Task: estimate the r²SCAN result for hcp-Ru STGB (10-12)[1-210] with Pt solute (substituting for Ru 2.9 Å from the boundary plane, one solute atom per 0.69 nm²) (remark: this method missed its lab check).
Answer: segregation energy from a substitutional site in bulk Ru (negative if bound) 0.00 eV